Simulation summary

When the tetragonal intermetallic LuAu4(110) surface [I4/m] (14.1 Å thick film) is calculated with LDA, the D(E) averaged from about 0.2 eV below to about 0.2 eV above E_F is 0.361 states/eV per atom. When the tetragonal intermetallic MgSc2Fe(110) surface [P4/mmm] (11.0 Å thick film) is calculated with PBEsol, the D(E) averaged from about 0.2 eV below to about 0.2 eV above E_F is 1.079 states/eV per atom. We ran LDA on the (11-20) surface of Ag6Al [R-3] (11.3 Å film) and found that its D(E) averaged from about 0.2 eV below to about 0.2 eV above E_F is 0.318 states/eV per atom. We ran v2-sregTM on the (11-20) surface of PdNiCu2 [R-3m] (5.2 Å film) and found that its D(E) averaged from about 0.2 eV below to about 0.2 eV above E_F is 0.740 states/eV per atom, its degree of spin polarisation around E_F is -52.57 % and its maximum local spin moment is 0.664 μ_B. When the (11-20) surface of Co3PdNi2 [P-6m2] (3.8 Å film) is calculated with PBEsol, the D(E) averaged from about 0.2 eV below to about 0.2 eV above E_F is 1.553 states/eV per atom, the degree of spin polarisation around E_F is -76.76 % and the maximum local spin moment is 2.011 μ_B. When the hexagonal intermetallic Pd2AgZn6(10-10) surface [P-62m] (6.4 Å thick film) is calculated with vdW-DF-C09, the D(E) averaged from about 0.2 eV below to about 0.2 eV above E_F is 0.397 states/eV per atom. We ran PBEsol on the hexagonal intermetallic Pt2Cu(0001) surface [P63/mmc] (13.2 Å thick film) (remark: doubtful) and found that its D(E) averaged from about 0.2 eV below to about 0.2 eV above E_F is 1.074 states/eV per atom. When the tetragonal intermetallic TiTaNiAu(110) surface [P4mm] (6.7 Å thick film) is calculated with PBEsol, the D(E) averaged from about 0.2 eV below to about 0.2 eV above E_F is 0.902 states/eV per atom. When the tetragonal lanthanum scandium germanide La2ScGe2(100) surface [P4/mbm] (11.2 Å thick film) is calculated with LDA, the D(E) averaged from about 0.2 eV below to about 0.2 eV above E_F is 0.963 states/eV per atom. We ran HSE06 on a (100) film of ordered Ba0.5Sr0.5Au2 (~7 Å thick ({11-20} of the parent hexagonal lattice), outermost Au replaced by Cu) and found that its D(E) averaged from about 0.2 eV below to about 0.2 eV above E_F is 0.286 states/eV per atom. We ran HSEsol on NbMoS2Se2 [Cm] and found that its D(E) averaged from about 0.2 eV below to about 0.2 eV above E_F is 0.344 states/eV per atom. We ran r2SCAN+rVV10 on the orthorhombic intermetallic Ru2Co2NiAl5(010) surface [Amm2] (8.1 Å thick film) and found that its D(E) averaged from about 0.2 eV below to about 0.2 eV above E_F is 0.471 states/eV per atom, its degree of spin polarisation around E_F is 14.36 % and its maximum local spin moment is 1.426 μ_B.